Simulation summary

formula, symmetry, case, method, remark, result
2H-MoSe2, P63/mmc, at 1 GPa, GFN1-xTB (tight binding), doubtful: it relaxed to a cell whose proportions differ from the given one's by over 8%, volume 20 Å³/atom
SnGeS2, Cc, -, r2SCAN+rVV10, -, average electron effective mass 0.24 mₑ
Sr3Zr2SnO9, P4/mmm, on the lattice of Sr3Ti2SnO9, AM05, -, calculated min. direct gap 3.623 eV
monoclinic S3Se2Te3Zn8, "Pm, #6", -, PBE, -, formation energy -0.6 eV/atom
rhombohedral N4Nb3Ta, "R-3m, #166", -, SevenNet-l3i5 (machine-learned potential), -, volume 11 Å³/atom
cubic Ga3InSb4, "P-43m, #215", (111)-plane biaxial strain: -1.5%, MACE-MPA-0 (machine-learned potential), -, E_strained − E_unstrained 4.584 meV/atom; average in-plane stress (tensile positive) -1.590 GPa
trigonal Ga5InSb6, "P3m1, #156", -, PET-MAD-S 1.6 (machine-learned potential), -, K0 47 GPa
bct Si, I4/mmm, -, Tersoff (force field), -, lowest zone-center optical phonon frequency (negative if imaginary) 227.7 1/cm